DFT results

We ran one-shot HSE06 on r²SCAN+rVV10 orbitals and geometries on a vacuum-separated Hf0.5Zr0.5O2 (001) slab containing 6 cation layers and constructed from the monoclinic structure (space group P21/c) (Hf and Zr in alternate planes, 2×1 cell, bare, doped with 1 Ge for Hf per 53 Å² cell, dopants in the middle layers) (remark: not checked against measurements) and found that its Ge dopant formation energy with rutile GeO2 as source and monoclinic HfO2 as sink is 0.633 eV per Ge.